{"compound": "hydroxylated α-cristobalite SiO2(101) (single silanols, 4.9 OH/nm²)", "system": "C atom (bonded to 3 H and C; one of 6 alike) of intact adsorbed Al(iBu)3, surface coverage 0.61 nm⁻²", "method": "r²SCAN ΔSCF on r²SCAN+rVV10 geometries", "remark": "not checked against measurements", "core-level C 1s binding-energy shift (relative to C bonded to 3 H and C in gaseous Al(iBu)3, a mean over 6 such atoms) [eV]": -0.70, "initial-state part of the C 1s shift (relative to C bonded to 3 H and C in gaseous Al(iBu)3, a mean over 6 such atoms) [eV]": -0.15, "final-state (screening) part of the C 1s shift (relative to C bonded to 3 H and C in gaseous Al(iBu)3, a mean over 6 such atoms) [eV]": -0.55}
{"compound": "clean (001) face of HfO2 in the monoclinic phase", "system": "C atom (bonded to 3 C, and to Hf of the surface) of intact adsorbed Ru(EtCp)2, surface coverage 0.95 nm⁻²", "method": "PBEsol ΔSCF on r²SCAN+rVV10 geometries", "remark": "not checked against measurements; the surface is metastable, as it has a lower form; partly dissociated, with a bond stretched by over 18%; a bond of the surface opens; less sure, as electrons probably drifted into a level that the hole pulls down", "core-level C 1s binding-energy shift (relative to C bonded to 3 C and Ru in gaseous Ru(EtCp)2) [eV]": -0.18}
{"compound": "a-Al2O3 functionalized with OH at 7.2 groups/nm²", "system": "C atom (in a molecule with no bond to the surface; bonded to 3 H and C) of intact adsorbed Pt(MeCp)Me3, surface coverage 0.90 nm⁻²", "method": "r²SCAN ΔSCF on r²SCAN+rVV10 geometries", "remark": "not checked against measurements; one small patch, and a learned potential made the glass; the surface is metastable, as it has a lower form", "core-level C 1s binding-energy shift (relative to C bonded to 3 H and C in gaseous Pt(MeCp)Me3) [eV]": -1.18, "initial-state part of the C 1s shift (relative to C bonded to 3 H and C in gaseous Pt(MeCp)Me3) [eV]": -0.45, "final-state (screening) part of the C 1s shift (relative to C bonded to 3 H and C in gaseous Pt(MeCp)Me3) [eV]": -0.73}
{"compound": "hydroxylated wurtzite ZnO(0001) with a bridging OH density of 5.6 × 10¹⁴ cm⁻²", "system": "C atom (bonded to 2 H, C and Zn) of intact adsorbed ZnEt2, surface coverage 0.92 nm⁻²", "method": "r²SCAN ΔSCF on r²SCAN+rVV10 geometries", "remark": "not checked against measurements; the slab has an unscreened polarization field; at best metastable, as a reacted form is lower; a bond of the surface opens", "core-level binding-energy shift of C 1s with respect to C bonded to 2 H, C and Zn in ZnEt2 vapor [eV]": -2.25, "ΔE_i for C 1s relative to C bonded to 2 H, C and Zn in gaseous ZnEt2 [eV]": -0.62, "final-state (screening) part of the C 1s shift (relative to C bonded to 2 H, C and Zn in gaseous ZnEt2) [eV]": -1.63}
{"compound": "clean β-Si3N4(10-10) slab", "system": "C atom (bonded to 3 H and Si; C-Si 1.84 Å; one of 2 alike) of intact adsorbed SiMe3(NMe2), surface coverage 0.76 nm⁻²", "method": "PBEsol ΔSCF on r²SCAN+rVV10 geometries", "remark": "not checked against measurements; a bond of the surface opens", "C 1s BE shift referenced to C attached to 3 H and one Si in TMSDMA vapor [eV]": 0.24}
{"compound": "Ru(0001), with a quarter layer of O in hcp hollows (2×2)", "system": "C atom (bonded to 2 H, C and Zn; C-C 1.53 Å, C-Zn 1.97 Å) of intact adsorbed ZnEt2, coverage 0.57 per nm²", "method": "PBEsol ΔSCF on r²SCAN+rVV10 geometries", "remark": "not checked against measurements; at best metastable, as a reacted form is lower", "core-level C 1s binding-energy shift (relative to C bonded to 2 H, C and Zn in gaseous ZnEt2, after adding the adsorbate-free surface's work function) [eV]": -1.15}
{"compound": "pristine AlN(10-10)", "system": "C atom (in C4H10AlO; bonded to H, O and 2 C) of reacted AlMe2(OiPr) (split into C4H10AlO (on Al and N) and CH3 (on Al)), surface coverage 0.59 nm⁻²", "method": "r²SCAN ΔSCF on r²SCAN+rVV10 geometries", "remark": "not checked against measurements; other products may be lower", "C 1s XPS chemical shift vs. C bonded to H, O and 2 C in gaseous dimethylaluminium isopropoxide [eV]": -0.22, "initial-state part of the C 1s shift (relative to C bonded to H, O and 2 C in gaseous AlMe2(OiPr)) [eV]": 0.88, "ΔE_FS, final-state contribution to the C 1s BE shift relative to C bonded to H, O and 2 C in gaseous DMAI [eV]": -1.10}
{"compound": "bare Mo(110) surface", "system": "C atom (in C8H20N2Si; bonded to H, N and C, and to 3 Mo of the surface) of reacted SiH2(NEt2)2 (split into C8H21N2Si (on Mo) and H (on Mo)), surface coverage 0.65 nm⁻²", "method": "PBEsol ΔSCF on r²SCAN+rVV10 geometries", "remark": "not checked against measurements; other products may be lower", "core-level C 1s binding-energy shift (relative to C bonded to 2 H, N and C in gaseous SiH2(NEt2)2, after adding the adsorbate-free surface's work function) [eV]": -1.06}